[HSE06+D3(BJ)] Ca₂CuZn in R3m, no. 160 (remark: without LO-TO splitting): ω_max(Γ) = 201 cm-1
[DFT-PBEsol] digallium pentatelluride in I4/m, no. 87, +2.4% uniaxial strain along [001] (remark: without LO-TO splitting): ω_max(Γ) = 223 cm-1
[DFT-PBEsol] Sr₂AlBiO₆ in I4/m, no. 87 (remark: without LO-TO splitting): ω_max(Γ) = 702 cm-1
[PBEsol+D3] BaSrBiF in P4/nmm (remark: without LO-TO splitting): ω_max(Γ) = 208 cm-1
[DFT (r2SCAN)] yttrium dialuminide in P6/mmm, no. 191, +2% biaxial strain in the (0001) plane, other dimensions held (remark: without LO-TO splitting): ω_max(Γ) = 340 cm-1
[MACE-MPA-0 (machine-learned potential)] full-Heusler VFe₂Ga (remark: without LO-TO splitting): ω_max(Γ) = 257 cm-1
[SOGGA] Sn5Si3 in P-43m (remark: without LO-TO splitting): ω_max(Γ) = 330 cm-1
[DFT-PBEsol] ordered Rb₀.₅Li₀.₅IO₃ in Pm, no. 6 (remark: without LO-TO splitting): ω_max(Γ) = 785 cm-1